With r2SCAN+rVV10, we obtain for NiPtSe2Br2 in P-3m1 (remark: the magnetic order is undecided) a magnetic moment of 0.33 μB/atom. Calculations on Y2Rh in #225 with r2SCAN yield a magnetic moment of 0.00 μB/atom. Calculations on (NF3)(CF4) in #14 with HSE06+D3 yield a magnetic moment of 0.00 μB/atom. Calculations on Mg3WO6 in #146 with r2SCAN+U yield a magnetic moment of 0.00 μB/atom. Calculations on DyFe2B6 in #71 with r2SCAN (remark: 4f moments left out) yield a magnetic moment of 0.00 μB/atom. Calculations on Sc3Re2GeB2 in #108 with r2SCAN yield a magnetic moment of 0.00 μB/atom. Calculations on Cr3GeB4 in #47 with PBEsol yield a magnetic moment of 0.00 μB/atom. Calculations on Hf2IrAl3 in P63/mmc with r2SCAN yield a magnetic moment of 0.20 μB/atom.